Simulation summary

r²SCANh run on chalcopyrite AgAlS2 (I-42d) finished: static dielectric constant = 7.4